## α-cristobalite SiO2(101) with 4.9 single silanols per nm², band of the antisymmetric Si-C stretch of CH3 bonded to Si (mixed with the rock of CH3 bonded to Si; skeletal bend at Si bonded to two C, N and O; one mode per cell) at the reacting site after the step O-H* + SiMe3(NEt2) → O-SiMe2(NEt2)* + CH4, 1.6 nm² cell
rev-vdW-DF2 results
remark: such values missed their lab check in r2SCAN+rVV10; the product may have lower forms
harmonic wavenumber: 787 cm-1

## monoclinic HfO2 in P21/c, Br on O's site, charge +2, spin 1/2, on the O site with 3 Hf at a mean 2.08 Å, about C1 symmetry, nucleus: Br with 2 O at 2.34 to 2.55 Å and 4 Hf at 2.52 to 3.00 Å, part of the defect, 2.34 Å from the atom with the most spin
DD-PBE0 on HSE06 geometries results
remark: this charge is never the stable one; the isotropic part lacks core polarization
isotropic ⁷⁹Br hyperfine coupling a: 166 MHz
axial ⁷⁹Br hyperfine coupling b (A∥ = a + 2b): 303 MHz